{"compound": "monoclinic Cs2La2CeS6", "space_group": "C2/m", "system": "at 300 K", "method": "r²SCAN+rVV10", "median group velocity of heat-carrying phonons along the direction of highest thermal conductivity [km/s]": 1.6, "median phonon lifetime (heat-carrying modes, κ_max direction) [ps]": 7.0}
{"compound": "monoclinic Ba2CaGa2As4", "space_group": "C2/m", "system": "at 600 K", "method": "r²SCAN+rVV10", "upper cut-off frequency enclosing 50% of the integrated spectral thermal conductivity κ(ω) for 100 nm grains [1/cm]": 47, "upper cut-off frequency enclosing 90% of the integrated spectral thermal conductivity κ(ω) for 100 nm grains [1/cm]": 107}
{"compound": "LiNbO3-type MgSnO3", "system": "holes", "method": "HSE06 + spin-orbit coupling", "Seebeck coefficient α for a doping density of 1e+18/cm³ at 600 K [μV K⁻¹]": 844, "Seebeck coefficient α for a doping density of 1e+19/cm³ at 600 K [μV K⁻¹]": 645, "Seebeck coefficient α for a doping density of 1e+20/cm³ at 600 K [μV K⁻¹]": 447, "Seebeck coefficient α for a doping density of 1e+21/cm³ at 600 K [μV K⁻¹]": 253}
{"compound": "trigonal SrMnSbO6", "space_group": "P312", "method": "r²SCAN+U", "⟨ωph⟩ [1/cm]": 346, "Debye temperature ΘD based on the mean phonon frequency ⟨ω⟩ [K]": 664, "largest gap in the phonon spectrum [1/cm]": 53, "E_ZPE [meV atom⁻¹]": 64.4, "constant-volume specific heat (Cv, 298 K) [kJ/(kg K)]": 0.480}